| Compound | System | Functional | Remark | Result | experiment |
|---|---|---|---|---|---|
| periclase (magnesia) | - | DFT-PBEsol | - | ΔEf -2.8 eV/atom | formation enthalpy -601.7 kJ/mol (298.15 K, coarse-grained) |
| fcc nickel | spins alternating (001) planes | DFT (LDA) | doubtful: it includes the strain energy of another functional's geometry | energy with respect to the ferromagnetically initialized state 39.27 meV per Ni atom | - |